1. (001)-oriented orthorhombic CaIn₂Ni surface (space group No. 63), 3.8 Å film: AM05 density of states N(E) averaged over approximately E_F ± 0.2 eV 1.103 states/eV per atom
2. CaScAu4 (space group P4/mmm): SevenNet-l3i5 (machine-learned potential) min. optical phonon freq. at Γ (imag. as negative) 51.08 cm-1